Computed values

compound; symmetry; system; method; remark; result
4H-SiC; P63mc; interstitial Si, 4H polytype, charge 0, on the Si site with 4 C at 1.89 to 1.90 Å; r2SCAN; "such values missed their lab check; the frozen core may make Si's shifts 10 to 20% too large"; "initial-state ΔBE(Si 2p) vs. defect-free crystal (single atom at r = 1.0 Å from defect center) -0.58 eV; initial-state ΔBE(Si 2p) vs. defect-free crystal (single atom at r = 1.1 Å from defect center) -0.44 eV; mean Si 2p BE shift vs. defect-free bulk in the initial-state approximation (3 atoms 2.9 Å from the defect centre, lower-valued of 2 groups at this distance) 0.20 eV; initial-state chemical shift of the silicon 2p binding energy, referenced to the perfect lattice, for the atom with the higher value of 2 distinct kinds lying 2.9 Å from the centre of the defect 0.23 eV; initial-state Si 2p core-level binding-energy shift relative to the perfect crystal (single atom 3.3 Å from the defect center, lower value of the 2 inequivalent sites at that distance) 0.09 eV; mean Si 2p BE shift vs. defect-free bulk in the initial-state approximation (2 atoms 3.3 Å from the defect centre, higher-valued of 2 groups at this distance) 0.23 eV"
α-quartz SiO2; P3221; S on O's site next to Sn on Si's site, charge 0; r2SCAN; such values missed their lab check; "initial-state ΔBE(Si 2p) vs. defect-free crystal (single atom at r = 3.7 Å from defect center) 0.05 eV; initial-state ΔBE(O 1s) vs. defect-free crystal (single atom at r = 3.8 Å from defect center) 0.00 eV; initial-state ΔBE(Si 2p) vs. defect-free crystal (single atom at r = 3.9 Å from defect center) -0.11 eV; initial-state ΔBE(Si 2p) vs. defect-free crystal (single atom at r = 4.0 Å from defect center) 0.13 eV"
orthorhombic Si2N2O; Cmc21; antisite N on the O sublattice next to antisite N on the O sublattice, charge state 0; r2SCAN; "such values missed their lab check; the frozen core may make Si's shifts 10 to 20% too large"; "mean initial-state Si 2p binding energy shift of 2 atoms at 1.8 Å from the defect centre, relative to the pristine crystal -0.28 eV; mean initial-state Si 2p binding energy shift of 2 atoms at 2.6 Å from the defect centre, relative to the pristine crystal -0.20 eV; initial-state ΔBE(Si 2p) vs. defect-free crystal (single atom at r = 3.7 Å from defect center) -0.32 eV; initial-state ΔBE(Si 2p) vs. defect-free crystal (single atom at r = 3.8 Å from defect center) -0.29 eV"
Si; -; O interstitial, charge state 0; r2SCAN; "such values missed their lab check; one k-point can split like atoms by about 0.3 eV; the frozen core may make Si's shifts 10 to 20% too large"; "mean initial-state Si 2p binding energy shift of 2 atoms at 1.6 Å from the defect centre, relative to the pristine crystal 0.25 eV; mean initial-state Si 2p binding energy shift of 2 atoms at 3.0 Å from the defect centre, relative to the pristine crystal -0.20 eV; mean initial-state Si 2p binding energy shift of 2 atoms at 3.1 Å from the defect centre, relative to the pristine crystal -0.20 eV; mean initial-state Si 2p binding energy shift of 2 atoms at 3.2 Å from the defect centre, relative to the pristine crystal -0.17 eV; mean initial-state Si 2p binding energy shift of 6 atoms at 3.9 Å from the defect centre, relative to the pristine crystal 0.06 eV; initial-state ΔBE(Si 2p) vs. defect-free crystal (single atom at r = 4.1 Å from defect center) 0.06 eV"